Simulation summary

Q: What does r2SCAN+rVV10 give for a 4-layer stack of BN in Ab Bc Ca Ac stacking (sites lettered from the bottom, anions in capitals)?
A: The lattice constant (fixed at the lone layer's) is 2.498 Å.

Q: What does r2SCAN+rVV10 give for a free-standing (011) film of 8 cation layers cut from polar orthorhombic (Pca21) ZrO2 (polar axis c, with 3 H2O taken up on each face per 38 Å² cell) (remark: not checked against measurements; sensitive to the arrangement of H; the k-mesh can miss a band edge)?
A: The electron affinity (from the bulk band edge, polarization's positive face) is 1.28 eV and the electron affinity (from the bulk band edge, polarization's negative face) is 3.34 eV.

Q: What does r²SCAN give for an O atom (bonded to 1 In and 2 Ga; 3.50 Å from the defect) at an O vacancy holding one H (charge +1; as H on metal; the missing O was bonded to 2 In and 1 Ga; nearest metals In at 2.1 Å, In at 2.2 Å, Ga at 2.9 Å, Zn at 3.8 Å and Zn at 4.1 Å) in underdense amorphous InGaZnO₄ of density 5.53 g/cm³ (remark: such values missed their lab check; a learned potential made the glass)?
A: The quadrupole coupling C_Q of ¹⁷O is 4.27 MHz and the field-gradient asymmetry η is 0.66.

Q: What does ωB97M-V//ωB97X-D3(BJ) give for gaseous MoH(CO) (name: carbonylhydridomolybdenum) (remark: the doublet is spin-contaminated, so the true gap may differ much)?
A: The electronic energy of the doublet relative to the sextet is 0.68 eV.

Task: estimate the ωB97X-D3(BJ) result for gaseous GaMe2(Me-amd)⁺ (doublet, cation of: (N,N'-dimethylacetamidinato)dimethylgallium).
Answer: zero-point energy 5.518 eV

Q: What does r2SCAN+rVV10 give for a surface Ge atom (bonded to H and 2 Ge, and to C of the adsorbate; 1.4 Å below the adsorbate-free surface's top heavy atom) beside reacted CO2 (inserted into a surface Ge-Si bond) on Si₀.₅Ge₀.₅(100) with Si–OH and Ge–H on every dimer, alternating sides along the dimer row (coverage 0.82 per nm²) (remark: one random arrangement of the alloy; other products may be lower)?
A: The bond length Ge-H is 1.53 Å, the shortest bond length Ge-Ge is 2.43 Å, the longest bond length Ge-Ge is 2.44 Å and the bond length Ge-C (to the adsorbate) is 2.00 Å.

Q: What does r2SCAN on r2SCAN+rVV10 geometries give for the reaction Si-O + HBr → Si-Br + H-O of one molecule with one Si-O bond in methylated silica glass (SiCOH) with three Si atoms for every two methyl groups (simulation cell Si₂₇C₁₈O₄₅H₅₄) (lowest found in a search over such bonds) (remark: the same calculation in r2SCAN+rVV10 missed its lab check on reaction energies; the glass is a bond-switching model)?
A: The reaction energy (from the free gas and the empty glass, negative if favourable) is 0.10 eV.

Task: estimate the r2SCAN on r2SCAN+rVV10 geometries result for intact adsorbed MeOH on am-SiO₂ with a surface OH concentration of 4.1 per nm² (coverage 0.69 per nm²) (remark: one small patch, and a learned potential made the glass; the surface is metastable, as it has a lower form).
Answer: shift of the vacuum level by the adsorbate (relative to the adsorbate-free surface) -0.05 eV